When AlFeNaH$_6$ in No. 149 (-1.5% isotropic strain within the (0001) plane) is calculated with PBEsol+DMFT, the maximum PM-phase persistent d-shell moment is 0.058 μB and the maximum instantaneous local moment of a d shell is 1.294 μB. When orthorhombic CuSrO$_2$ (at a pressure of 20 GPa) is calculated with r²SCAN, the maximum first-shell bond length around copper is 1.907 angstrom and the relative change in volume ΔV/V$_0$ is -14.69 %. When NiNb$_2$HfSi$_4$ in No. 6 is calculated with MACE-MPA-0 (machine-learned potential), the B$_0$ is 184 GPa. When Ru2Cu7Al3 in I-4m2 (+3% biaxial strain in the (001) plane) is calculated with GGA-PBEsol, the magnetic moment per atom is 0.00 μB/atom. When GaIr$_3$La$_2$Si$_4$ in No. 115 (at a pressure of 3 GPa) is calculated with r²SCAN, the relative change in volume ΔV/V$_0$ is -1.876 %. When Cu$_4$MnS$_5$ in No. 82 (+1% isotropic strain within the (001) plane) is calculated with HSE, the magnetic moment per atom is 0.10 μB/atom. We ran MACE-MPA-0 (machine-learned potential) on Al$_5$Cu$_3$Pt$_2$ in No. 123 and found that its mean atomic volume is 13.8 A^3/atom. When MoPt2-type Pt$_2$V is calculated with r²SCAN, the DOS near E$_F$ (about ±0.2 eV) is 0.652 states/eV per atom, the mean magnitude of the group velocity on the Fermi surface is 4.886 10⁵ m/s, the isotropic shear modulus μ (Hill approximation) is 122.8 GPa, the Hill-averaged Young's modulus is 319.9 GPa, the ν$_H$ is 0.302 and the v$_L$ (polycrystal) is 5.055 km s⁻¹.